[optB88-vdW] Ti₅Al₁₁ (P4mm, no. 99), neutral V_Al (site 5 of 7), 32-atom cell, Ti-rich (remark: doubtful: it includes the strain energy of another functional's geometry): E_form = 1.59 eV
[DFT (PBEsol)] Sc₂C₃N₆ (R32, no. 155): bulk modulus B0 = 96 GPa